DFT results

With optPBE-vdW, we obtain for In2AgPSe2 in I-4m2 (remark: without LO-TO splitting) an ω_max(Γ) of 292 cm-1.

With PBEsol+DMFT, we obtain for ZnTiZr4 in P4/mmm a maximum long-time d-shell magnetic moment in the paramagnetic phase of 0.242 μB, a largest instantaneous d-shell magnetic moment of 1.667 μB and a quasiparticle mass enhancement of 1.058.

Calculations on In2YRbI6 in R3 with GGA-PBEsol yield a hole effective mass (harmonic mean over directions) of 0.660 m_0, a Hill shear modulus of 2.09 GPa, a polycrystalline Young's modulus (Hill) of 5.92 GPa, an elastic tensor component C11 of 16.11 GPa and an elastic tensor component C12 of 13.87 GPa.

With r²SCAN, we obtain for Sc4S7O in Cm an average high-frequency dielectric constant of 7.753 and a n_∞ (orientational average) of 2.784.

Calculations on ScMgB4 in Pmmm (1:1 superlattice) with r²SCAN yield a density of states within about 0.4 eV of the Fermi energy of 0.185 states/eV per atom, an isotropically averaged Drude plasma energy of 4.806 eV and a direction-averaged ρλ of 15.08 10⁻¹⁶ Ω m².

With mBJ, we obtain for PdLi2H4 in I4/mmm a hole effective mass (harmonic mean over directions) of 1.473 m_0.

With rVV10, we obtain for WZrS2Se2 in P3m1 (on the lattice of WVS2Se2) a density of states within about 0.2 eV of the Fermi energy of 0.380 states/eV per atom.

Calculations on CuGePSe in R3m with HSE12s yield a mean atomic volume of 20.5 Å³/atom.

With GGA-PBEsol, we obtain for AlZn2CuLa in Imm2 a polycrystalline P-wave velocity of 4.340 km s⁻¹, an isotropic aggregate V_S of 2.091 km s⁻¹ and a θ_D^el of 264.4 K.

With MACE-MPA-0 (machine-learned potential), we obtain for HfTiAg in P4/nmm a ΔH_f of -0.06 eV/atom.

With rVV10, we obtain for Hg3GeSe4 in C2 (remark: doubtful) an effective mass of electrons of 0.56 m_0.

With HSE06+D3, we obtain for CaClI in C2/m (-1.5% [001] uniaxial strain) a lowest Γ-point phonon frequency excluding acoustic modes (imaginary reported as negative) of 43.88 cm-1.

With WC, we obtain for Zn2Mg3Ca3 in P-62m a theoretical E_gap of 0.00 eV.

Calculations on Be3CdSeTe3 in R3m with SevenNet-l3i5 (machine-learned potential) yield a lowest Γ-point phonon frequency excluding acoustic modes (imaginary reported as negative) of 25.98 cm-1.

Calculations on Al4CuAg2Ir in P3m1 (-1.6% [11-20] uniaxial strain) with PET-MAD-S 1.6 (machine-learned potential) yield a mean atomic volume of 15.6 Å³/atom.

With r²SCAN+D3(BJ), we obtain for CuC4N2H4Cl2 in C2/m (external pressure of 1.5 GPa) a magnetization M of 0.08 μB per atom.

With HSE, we obtain for Pb4Cd2Se5Te in P-3m1 (+0.75% biaxial strain in the (0001) plane) a theoretical direct gap E_g,dir of 0.879 eV, a strain energy of 0.795 meV/atom and a mean in-plane stress (negative in compression) of 0.606 GPa.

Calculations on BGaAlP3 in P3m1 with GGA-PBEsol (remark: without LO-TO splitting) yield an ω_max(Γ) of 718 cm-1.

With GGA-PBEsol, we obtain for ordered W0.625Mo0.375 in Pm an electron-phonon resistivity at 300 K of 16.3 μΩ-cm.

Calculations on SnAuPd4 in C2/m with r²SCAN yield a density of states within about 0.2 eV of the Fermi energy of 0.378 states/eV per atom.

Calculations on SnNbHfC in P-3m1 with GGA-PBEsol yield a density of states within about 0.2 eV of the Fermi energy of 0.359 states/eV per atom, a Hill shear modulus of 97.68 GPa, a polycrystalline Young's modulus (Hill) of 244.2 GPa, an elastic tensor component C11 of 275.5 GPa, an elastic tensor component C12 of 91.81 GPa and an elastic tensor component C13 of 112.7 GPa.

With HSE, we obtain for Rb2LiBi in Cmcm a unit-cell edge length a of 11.26 Å, a length of lattice vector b of 8.926 Å, a c-axis lattice parameter of 6.628 Å, a mass density of 3.857 g cm⁻³, a mean nearest-neighbour (NN) spacing of 3.272 Å and an average distance between Bi and its 2 nearest neighbours of 2.752 Å.

With DFT-LDA, we obtain for Hg3ZnSTe3 in Amm2 an ω_max(Γ) of the simulation cell of 235.1 cm-1.

With r²SCAN, we obtain for Ag2MnGeS4 in I-4 a largest atomic spin magnetic moment of 4.304 μB.